Calculated properties

[LAK on r²SCAN geometries] amorphous InGaZnO4 (cooled at 3 K/ps), O atom (bonded to 2 In, 1 Ga and 1 Zn; 2.95 Å from the defect) at interstitial H (charge +1; as a hydroxyl; nearest metals Ga at 2.5 Å, Zn at 2.7 Å, Zn at 2.7 Å, In at 2.8 Å and Zn at 2.8 Å) (remark: such values missed their lab check; a learned potential made the glass): quadrupole coupling C_Q of ¹⁷O = 3.96 MHz
[RPBE ΔSCF on r²SCAN+rVV10 geometries] clean TiN(100) surface, surface Ti atom (bonded to 5 N, and to O and Mo of the adsorbate; 0.1 Å above the adsorbate-free surface's top heavy atom) beside the adsorbed product of the step MoO2Cl2 → MoO2Cl* + Cl*, adsorption density 0.86 nm⁻² (remark: its lab check passed, but had no case like this; its calibration, in a metal, may not carry over; the product may have lower forms): core-level Ti 2p3/2 binding energy (from the Fermi level, calibrated to one measured line) = 454.81 eV
[scalar-relativistic r²SCAN] manganese–bromine neutral-atom pair in isolation, interaction energy as a fraction of the bare internuclear repulsion, lowest state identified (remark: not checked against measurements): screening function (1.2 Å apart) = 0.00429, screening function (1.3 Å apart) = 0.00290, screening function (1.4 Å apart) = 0.00191, screening function (1.5 Å apart) = 0.00118, screening function (1.6 Å apart) = 0.000649, screening function (1.8 Å apart) = -1.08e-05
[r²SCAN + Boltzmann transport with a constant mean free path] hexagonal Pd2As [P-62m], after r2SCAN structural relaxation (remark: not checked against measurements): transverse orbital magnetoresistance Δρ/ρ (averaged over three axes, with field times mean free path at 100 T nm) = 2.0 %, transverse orbital magnetoresistance Δρ/ρ (averaged over three axes, with field times mean free path at 1000 T nm) = 55 %, longitudinal orbital magnetoresistance Δρ/ρ (averaged over three axes, with field times mean free path at 100 T nm) = 0.77 %, longitudinal orbital magnetoresistance Δρ/ρ (averaged over three axes, with field times mean free path at 1000 T nm) = 13 %